First-principles data

r²SCAN run on monoclinic GeNb9O9Br20F (space group Cm) finished: bulk modulus B = 20 GPa
r²SCAN run on monoclinic NbTi2O5N (space group P2_1/c) finished: bulk modulus B = 212 GPa
r2SCAN+rVV10 run on cubic BiIrZr (space group F-43m) finished: bulk modulus B = 151 GPa
r2SCAN+rVV10 run on monoclinic BiCs2Sb (space group P2_1) finished: bulk modulus B = 13 GPa
PBEsol run on hexagonal Al3IrNb2 (space group P6_3/mmc) finished: bulk modulus B = 185 GPa
r²SCAN run on monoclinic Au12Re3WTa8 (space group Pm) finished: bulk modulus B = 193 GPa
r2SCAN+U run on rhombohedral AlTiB2O6 (space group R-3) finished: bulk modulus B = 208 GPa
r2SCAN+U run on Na2BiNi2V3O12 (space group I41/acd) finished: bulk modulus B = 109 GPa